First-principles data

crystal & theory & remark & result \\
\hline
MoNi3 on Ge(110) & r2SCAN with HSE06 band edges & this method failed its lab check & n-type Schottky barrier 0.54 eV; p-type Schottky barrier 0.11 eV \\
Cu$_2$As–α-Ga$_2$O$_3$(0001) interface & r2SCAN with HSE06 band edges & this method failed its lab check & n-type Schottky barrier 1.45 eV; p-type Schottky barrier 3.18 eV \\
ScPt–O-terminated diamond(100) interface & r2SCAN with HSE06 band edges & this method failed its lab check & n-type Schottky barrier 3.62 eV; p-type Schottky barrier 1.68 eV \\
Pd$_3$B–GaAs(100) interface & r2SCAN with HSE06 band edges & this method failed its lab check & n-type Schottky barrier 0.69 eV; p-type Schottky barrier 0.54 eV \\
PtS$_2$ monolayer/Cu(100) & r2SCAN+rVV10 with HSE06 band edges & this method failed a lab check: a barrier's change between two contacts, against spectra & n-type Schottky barrier 1.018 eV; p-type Schottky barrier 1.633 eV \\
HfW$_2$–BAs(001) interface & r2SCAN with HSE06 band edges & this method failed its lab check & n-type Schottky barrier 0.95 eV; p-type Schottky barrier 0.81 eV \\
Rh$_2$Si–Si(110) interface, with S segregation & r2SCAN with HSE06 band edges & this method failed its lab check & n-type Schottky barrier 0.41 eV; p-type Schottky barrier 0.71 eV \\
a-Nb$_{0.6}$Ta$_{0.4}$O$_{1.82}$N$_{0.45}$ on InAs & r2SCAN with hybrid band edges & a learned potential made the glass; this method failed its lab check & CBO (Nb$_{0.6}$Ta$_{0.4}$O$_{1.82}$N$_{0.45}$ minus InAs) 1.779 eV; VBO (barrier for holes from InAs into Nb$_{0.6}$Ta$_{0.4}$O$_{1.82}$N$_{0.45}$) 2.054 eV \\